Simulation summary

| crystal | case | functional | remark | highest filled level relative to the polar Pca21 phase's (aligned at the anions) [eV] | lowest empty level relative to the polar Pca21 phase's (aligned at the anions) [eV] |
|---|---|---|---|---|---|
| antipolar orthorhombic (Pbca) Hf₀.₅Zr₀.₅O₂ doped with 6.25 cat.% Sm, charge-compensated by oxygen vacancies on 1.56% of the O sites | σ = 0, single SQS configuration, Hf₁₅Zr₁₅Sm₂O₆₃ | HSE06 on r2SCAN+rVV10 geometries | not checked against measurements; 4f levels left out | -0.08 | 0.07 |
| non-polar orthorhombic (Pbcn) HfO2 with Dy on 6.25% of the cation sites and compensating vacancies on 1.56% of the O sites | stress-free, one quasi-random Hf30Dy2O63 cell | HSE06 on r2SCAN+rVV10 geometries | not checked against measurements; 4f levels left out | -0.29 | -0.21 |
| antipolar o-phase (Pbca) of Hf₀.₅Zr₀.₅O₂ in which N replaces 3.12% of the host anions and charge-balancing vacancies take up 1.56% of the O sublattice | σ = 0, single SQS configuration, Hf₁₆Zr₁₆O₆₁N₂ | HSE06 on r2SCAN+rVV10 geometries | not checked against measurements | 0.03 | 0.03 |
| tetragonal ZrO₂ in P42/nmc with Ga at 3.12% and Sc at 3.12% of the cation sites and O vacancies at 1.56% of the O sites for charge neutrality | σ = 0, single SQS configuration, Zr₃₀GaScO₆₃ | HSE06 on r2SCAN+rVV10 geometries | not checked against measurements | -0.14 | 0.43 |
| m-ZrO₂ (space group P21/c) with substitutional Y at 6.25% and Si at 3.12% of cation sites plus charge-compensating vacancies at 1.56% of O sites | σ = 0, single SQS configuration, Zr₂₉Y₂SiO₆₃ | HSE06 on r2SCAN+rVV10 geometries | not checked against measurements | 0.01 | 0.09 |
| antipolar orthorhombic (Pbca) ZrO2 with Ge on 3.12% of the cation sites and uncompensated vacancies on 1.56% of the O sites | stress-free, one quasi-random Zr31GeO63 cell | HSE06 on r2SCAN+rVV10 geometries | not checked against measurements | -0.01 | 0.00 |
| antipolar o-Hf₀.₅Zr₀.₅O₂ (Pbca) with 6.25% of cation sites occupied by Al and 6.25% by Ta | σ = 0, single SQS configuration, Hf₁₄Zr₁₄Al₂Ta₂O₆₄ | HSE06 on r2SCAN+rVV10 geometries | not checked against measurements | -0.06 | -0.15 |
| tetragonal ZrO₂ in P42/nmc with Ce on 6.25% of cation sites, dopants filling adjacent cation planes in sequence, normal to b of the polar phase | supercell of Zr₃₀Ce₂O₆₄, σ_ij = 0 for all components | HSE06 on r2SCAN+rVV10 geometries | not checked against measurements | -0.16 | 0.10 |
| charge-compensated Mn-doped tetragonal Hf₀.₅Zr₀.₅O₂ (P42/nmc) with Mn on 6.25% of cation sites and vacancies on 3.12% of O sites | σ = 0, single SQS configuration, Hf₁₅Zr₁₅Mn₂O₆₂ | HSE06 on r2SCAN+rVV10 geometries | not checked against measurements | 0.13 | 0.61 |
| charge-compensated Mn-doped tetragonal HfO₂ (P42/nmc) with Mn on 3.12% of cation sites and vacancies on 1.56% of O sites | σ = 0, single SQS configuration, Hf₃₁MnO₆₃ | HSE06 on r2SCAN+rVV10 geometries | not checked against measurements | -0.21 | 0.58 |
| antipolar orthorhombic (Pbca) Hf0.5Zr0.5O2 with Ti on 9.38% of the cation sites | stress-free, one quasi-random Zr15Hf14Ti3O64 cell | HSE06 on r2SCAN+rVV10 geometries | not checked against measurements | -0.10 | -0.17 |
| non-polar orthorhombic (Pbcn) Hf0.25Zr0.75O2 with Ce on 3.12% of the cation sites | stress-free, one quasi-random Zr24Hf7CeO64 cell | HSE06 on r2SCAN+rVV10 geometries | not checked against measurements | -0.32 | -0.12 |
| charge-compensated Ni-doped tetragonal ZrO₂ (P42/nmc) with Ni on 6.25% of cation sites and vacancies on 3.12% of O sites | σ = 0, single SQS configuration, Zr₃₀Ni₂O₆₂ | HSE06 on r2SCAN+rVV10 geometries | not checked against measurements | -0.10 | 0.39 |
| antipolar orthorhombic (Pbca) HfO₂ doped with 12.5 cat.% Y, charge-compensated by oxygen vacancies on 3.12% of the O sites | σ = 0, single SQS configuration, Hf₂₈Y₄O₆₂ | HSE06 on r2SCAN+rVV10 geometries | not checked against measurements | -0.07 | -0.02 |
| Sc/Ta co-doped orthorhombic Pbcn Hf₀.₅Zr₀.₅O₂ with 12.5% Sc and 12.5% Ta on the cation sites | σ = 0, single SQS configuration, Hf₁₂Zr₁₂Sc₄Ta₄O₆₄ | HSE06 on r2SCAN+rVV10 geometries | not checked against measurements | -0.35 | 0.19 |
| tetragonal Hf₀.₅Zr₀.₅O₂ in P42/nmc with Al at 6.25% and Ga at 6.25% of the cation sites and O vacancies at 3.12% of the O sites for charge neutrality | σ = 0, single SQS configuration, Hf₁₄Zr₁₄Al₂Ga₂O₆₂ | HSE06 on r2SCAN+rVV10 geometries | not checked against measurements; the polar phase is strongly distorted; the tetragonal cell is distorted, and is tetragonal only on average | 0.02 | 0.07 |
| monoclinic (P21/c) Hf0.5Zr0.5O2 with Y on 12.5% of the cation sites and Ta on 12.5% of the cation sites | stress-free, one quasi-random Hf12Zr12Y4Ta4O64 cell | HSE06 on r2SCAN+rVV10 geometries | not checked against measurements | 0.00 | -0.19 |
| tetragonal (P42/nmc) Hf0.5Zr0.5O2 with La on 12.5% of the cation sites, Ge on 6.25% of the cation sites and compensating vacancies on 3.12% of the O sites | stress-free, one quasi-random Hf13Zr13La4Ge2O62 cell | HSE06 on r2SCAN+rVV10 geometries | not checked against measurements; the tetragonal cell is distorted, and is tetragonal only on average | 0.00 | 0.11 |
| tetragonal HfO₂ in P42/nmc with Si on 6.25% of cation sites, dopants filling adjacent cation planes in sequence, normal to b of the polar phase | supercell of Hf₃₀Si₂O₆₄, σ_ij = 0 for all components | HSE06 on r2SCAN+rVV10 geometries | not checked against measurements | -0.16 | 0.00 |
| Ga/Ta co-doped orthorhombic Pbcn Hf₀.₅Zr₀.₅O₂ with 12.5% Ga and 12.5% Ta on the cation sites | σ = 0, single SQS configuration, Hf₁₂Zr₁₂Ga₄Ta₄O₆₄ | HSE06 on r2SCAN+rVV10 geometries | not checked against measurements | -0.25 | -0.11 |
| (Gd, Ge)-codoped HfO₂ in the antipolar Pbca structure (12.5% and 6.25% cation substitution, respectively, with compensating vacancies at 3.12% of O sites) | σ = 0, single SQS configuration, Hf₂₆Gd₄Ge₂O₆₂ | HSE06 on r2SCAN+rVV10 geometries | not checked against measurements; a more distorted form of the stress-free antipolar phase is lower; 4f levels left out | 0.01 | 0.05 |
| monoclinic Hf₀.₅Zr₀.₅O₂ (P21/c) alloyed with La and Ta at 12.5% and 12.5% of the metal sites, respectively | σ = 0, single SQS configuration, Hf₁₂Zr₁₂La₄Ta₄O₆₄ | HSE06 on r2SCAN+rVV10 geometries | not checked against measurements; the polar phase is strongly distorted | 0.15 | -0.28 |
| tetragonal (P42/nmc) ZrO₂ doped with Al on 6.25% of the cation sites, with compensating vacancies on 1.56% and uncompensated vacancies on 3.12% of the O sites | σ = 0, single SQS configuration, Zr₃₀Al₂O₆₁ | HSE06 on r2SCAN+rVV10 geometries | not checked against measurements | -0.14 | 0.26 |
| antipolar orthorhombic (Pbca) Hf₀.₅Zr₀.₅O₂ doped with 9.38 cat.% Ca, charge-compensated by oxygen vacancies on 4.69% of the O sites | σ = 0, single SQS configuration, Zr₁₅Hf₁₄Ca₃O₆₁ | HSE06 on r2SCAN+rVV10 geometries | not checked against measurements; a more distorted form of the stress-free polar phase is lower | -0.18 | -0.07 |